Simulation summary

LaPd2Al2 (P4/nmm), (001) surface; r2SCAN+rVV10; surface energy 1.51 J m⁻²
SrCa3La2Sb2O12 (P1), (-112) surface; r2SCAN meta-GGA; surface energy 1.22 J m⁻²
orthorhombic PdGe, (111) surface; RPBE; surface energy 0.80 J m⁻²
AgInS2 (Pna21), (210) surface; r2SCAN meta-GGA; surface energy 0.46 J m⁻²
LaNi4B (P6/mmm), (10-12) surface, no spin; r2SCAN meta-GGA; surface energy 1.75 J m⁻²
PrIO5 (C2/c, monoclinic), (111) surface; r2SCAN meta-GGA; surface energy 0.92 J m⁻²
BaZnBiAs (I4/mmm), (114) surface; r2SCAN meta-GGA; surface energy 0.53 J m⁻²
BaSrO2 (R-3m), (10-17) surface; r2SCAN+rVV10; surface energy 0.82 J m⁻²